Calculated properties

According to HSE06, an O self-interstitial in monoclinic zirconium oxide (space group P21/c, #14) (charge +1, spin 1/2, about C1 symmetry, nucleus: Zr with 7 O at 2.07 to 2.27 Å, 3.25 Å from the atom with the most spin) (remark: this charge is never the stable one; the isotropic part is numerically unsure by about 3 MHz; the isotropic part lacks core polarization) has a zirconium-91 principal hyperfine coupling (smallest in magnitude) of 2.23 MHz, an intermediate-magnitude principal value of the ⁹¹Zr hyperfine tensor of 3.22 MHz and an A(⁹¹Zr) principal value (largest in magnitude) of 3.29 MHz.